Simulation summary

Task: estimate the r2SCAN result for cleavage on the (210) plane of Al (space group Fm-3m) (cut between atomic planes 0.89 Å apart) (remark: not checked against measurements).
Answer: relaxed W_sep (1×1 cell, total for the two surfaces) 2.37 J m-2, rigid decohesion energy (sum over both surfaces, no relaxation) 2.44 J m-2, peak tensile stress in unrelaxed cleavage 14.6 GPa, opening δ at σ_max 0.6 Å and unrelaxed cleavage energy per broken bond 0.27 eV

Q: What does r2SCAN+rVV10 on r2SCAN geometries give for cleavage fracture on a (111) plane decorated with Mn_Cu substitutional defects in Cu (space group Fm-3m) (4.52 Mn atoms/nm² (1 per 4 primitive surface cells), charge-neutral supercell, cleaved between atomic layers 2.06 Å apart) (remark: not checked against measurements)?
A: The relaxed cleavage energy (sum over both faces) is 3.56 J m-2.

Q: What does r2SCAN on rescaled PBEsol geometries give for cleavage through a sheet of Y on Co sites in the (0001) plane of Co (space group P63/mmc) (4.78 Y per nm² or 1 per 4 primitive cells of the plane, neutral cell, cut between atomic planes 1.98 Å apart) (remark: not checked against measurements)?
A: The relaxed cleavage energy (sum over both faces) is 1.924 J m-2.